First-principles data

Compound; Functional; Remark; Result
*BHBr → *BBr + *H over Mo(110); rev-vdW-DF2; this method missed its lab check; ETS − EIS, with the adsorbed reactant as initial state 0.33 eV
elementary step CH2CH* → C2H2* + H* on the Si-terminated (011) surface of MnP-type RhSi (axes b < a < c); optB88-vdW//rev-vdW-DF2; the same calculation in rev-vdW-DF2 missed its lab check; ETS − EIS, with the adsorbed reactant as initial state 1.29 eV
the reaction Ti(C6H6)* → Ti(cyclo[CCHCHCHCHCH])* + H* on Si-terminated C54-TiSi2(111); RPBE//rev-vdW-DF2; the barrier may be too low, as DFT didn't follow the whole path; ETS − EIS, with the adsorbed reactant as initial state 2.08 eV
the reaction SiHCH3* → CH3* + SiH* on W(110); RPBE//rev-vdW-DF2; -; ETS − EIS, with the adsorbed reactant as initial state 1.24 eV
the reaction CHCC(O)CCHCHC* → CCHCHCC(C)O* + CH* on Ir(111); rev-vdW-DF2; this method missed its lab check; ETS − EIS, with the adsorbed reactant as initial state 1.28 eV
reaction Al(N(CH3)2)2(CH3O)* → Al(N(CH3)2)2* + CH3O* on Al-terminated Al3Ta(110); rev-vdW-DF2; this method missed its lab check; "ETS − EIS, with the adsorbed reactant as initial state 0.75 eV; transition-state energy referenced to the vapor-phase reactant -2.67 eV"
the reaction Br2* → 2 Br* on Si-terminated tetragonal MoSi2(112); optB88-vdW//rev-vdW-DF2; "the same calculation in rev-vdW-DF2 missed its lab check; the path may rise further; only an estimate, as no saddle converged"; "ETS − EIS, with the adsorbed reactant as initial state 0.02 eV; transition-state energy referenced to the vapor-phase reactant -1.47 eV"
dissociation of adsorbed C2H6 into C2H5* and H* on Si-terminated CoSi2(111); r2SCAN+rVV10//rev-vdW-DF2; the same calculation in rev-vdW-DF2 missed its lab check; "ETS − EIS, with the adsorbed reactant as initial state 1.07 eV; transition-state energy referenced to the vapor-phase reactant 0.87 eV"